Calculated properties

Compound & Space group & Case & Functional & Remark & Result \\
\hline
MgO & Fm-3m & Ti on Mg's site, charge +1, spin 1/2, about D4h symmetry, nucleus: Mg with 6 O at 2.08 to 2.13 Å, 3.0 Å from the atom with the most spin, mean of 4 alike & r2SCAN on HSE06 geometries & - & ²⁵Mg quadrupolar coupling constant C_Q -0.80 MHz; net unpaired spin inside the atomic Voronoi polyhedron 0.002 electrons \\
O interstitial in amorphous In-Ga-O (In:Ga = 2:1) & - & site whose q = 0 relaxed structure is a peroxide, cation distances 2.07 Å (Ga), 2.31 Å (In) and 2.55 Å (In) for one O, 2.14 and 2.19 Å (both In) for the other, n-type limit with E_F at the CBM, ½O2 reservoir & HSE06 (relaxed in HSE06) & a learned potential made the glass; not checked against measurements, and a related check on crystals missed; one site in one model & E_f (q = -1) 0.48 eV; E_f (q = -2) -0.80 eV \\
Si & - & defect pair of a substitutional Au impurity and vanadium in an interstitial position, total magnetic moment 2 μB for q = 0 and 3 μB for q = -1 & HISS & such values missed their lab check & ΔE_rel at q = 0, initial geometry q = -1 0.14 eV; Huang–Rhys factor S for relaxation in charge state 0 from the geometry of charge state -1 7.3; effective harmonic phonon energy of the q = 0 potential energy curve in the 0/-1 configuration coordinate diagram 20 meV; ΔE_rel at q = -1, initial geometry q = 0 0.14 eV; Huang–Rhys factor S for relaxation in charge state -1 from the geometry of charge state 0 6.9; effective harmonic phonon energy of the q = -1 potential energy curve in the 0/-1 configuration coordinate diagram 21 meV \\
thermal ALD of W on W(110) from WOCl4, then O2, then H2 & - & doses: 10 Pa for 2 s then 100 Pa for 10 s then 100 Pa for 10 s, with 5 s purges & a mean-field microkinetic model on r2SCAN+rVV10//rev-vdW-DF2 (worse than guessing on published processes) & this model missed its lab check; saturation is unsure, as dense layers rebuild the surface; no growth of W, with solid W17O47 favoured; that may be false, as this functional puts deposition too far uphill & net growth per cycle (GPC) of W at 100 °C 0.00 atoms/nm²; net growth per cycle (GPC) of W at 200 °C 0.00 atoms/nm²; net growth per cycle (GPC) of W at 300 °C 0.00 atoms/nm²; net growth per cycle (GPC) of W at 400 °C 0.00 atoms/nm² \\
Ta2N & P-31m & Mg migration by the vacancy mechanism, on Ta's site, paired with a vacancy of Ta & RPBE on r2SCAN geometries & the same calculation in r2SCAN missed its lab check & E_a for diffusion at constant c_v 3.60 eV \\
HfZrO4 & Pc & Mg on Hf's site next to Si on Hf's site, polar orthorhombic phase, Hf and Zr in alternate (001) planes, charge -1, spin 1/2, about C1 symmetry, nucleus: Hf with 7 O at 2.08 to 2.22 Å, 3.51 Å from the atom with the most spin & HSE & this charge is never the stable one; the isotropic part lacks core polarization & ¹⁷⁷Hf principal hyperfine coupling constant (smallest in magnitude) -6.55 MHz; principal component of A(¹⁷⁷Hf) with the second-largest magnitude -6.97 MHz; principal component of A(¹⁷⁷Hf) with the largest absolute value -7.27 MHz \\
adsorbate-free Ir(111) & - & band of the symmetric C-H stretch of CH3 bonded to C (2 modes per cell) at the reacting site after the step ZnEt* → Zn* + Et* (earlier: ZnEt2 dissociates at its bond to Et), computational cell 1.0 nm² in area & r2SCAN+rVV10 & not checked against measurements; noisy force constants; the product may have lower forms & integrated IR absorption intensity per cell, polarised along the surface normal 2.9 km/mol \\
O/Ag(100) with 3.0 O atoms nm⁻² adsorbed on the originally clean surface & - & reaction O(g) → O(surface), periodic surface cell, 1.33 nm² in area & r2SCAN+rVV10 & this method missed its lab check & avg. reaction energy, zero to current coverage -3.86 eV \\
rutile SnO2(110), hydroxylated with 4.7 terminal OH/nm² and 4.7 bridging OH/nm² & - & reaction O-InMe(dmp)* + H2O → O-In(OH)(dmp)* + CH4 (co-reactant's ligand exchange; following O-H* + InMe2(dmp) → O-InMe(dmp)* + CH4; the grafted In is bonded to two OH of the surface; dmp = 3-dimethylaminopropyl), slab model with a 1.29 nm² lateral cell & transition-state theory on rev-vdW-DF2//r2SCAN+rVV10 & r2SCAN+rVV10 missed its lab check on barriers; a higher saddle may lie on the way; a lower path may exist; sensitive to the slab's thickness & common logarithm of the barrier-crossing frequency per free site, in s⁻¹, from the gas at 1 Torr and 100 °C -8.8; common logarithm of the barrier-crossing frequency per free site, in s⁻¹, from the gas at 1 Torr and 200 °C -6.5; common logarithm of the barrier-crossing frequency per free site, in s⁻¹, from the gas at 1 Torr and 300 °C -5.0; common logarithm of the barrier-crossing frequency per free site, in s⁻¹, from the gas at 1 Torr and 400 °C -3.9; log10 of the rate constant in s⁻¹ from the adsorbed state at 100 °C -6.4; log10 of the rate constant in s⁻¹ from the adsorbed state at 200 °C -2.4 \\
cubic BAs & #216 & tensile axis [100], superimposed isotropic tension held at 2 GPa, remaining stresses relaxed, with the hydrostatically expanded crystal as the stress and strain reference & HSE06 on r2SCAN geometries & not checked against measurements & theoretical tensile strength (estimated at the strain of the r2SCAN stress peak) 53.1 GPa \\
adsorbate-free Co(0001) & - & F atom (bonded to 3 Co of the surface; one of 2 alike) of reacted SF4 (split into F2S (on Co) and 2 × F (on Co)), at a coverage of 1.19/nm² & r2SCAN ΔSCF on r2SCAN+rVV10 geometries & its lab check passed, but had no case like this; other products may be lower & F 1s core-level binding energy relative to E_F (calibrated against one experimental peak) 683.76 eV \\
Ag at the fcc Cu Σ13(431)[-111] STGB & - & solute in place of Cu, solute density per area 3.07 nm⁻² & PBEsol + Landauer transport & the same calculation in r2SCAN missed its lab check on pure metals' clean boundaries; may not be converged & change in specific resistance relative to the clean grain boundary 0.027 fΩ m²; area-specific resistance 0.168 fΩ m²; average reflection probability R 16.3 %; Landauer conductance divided by cross-sectional area 0.9697 ×10¹⁵ S/m² \\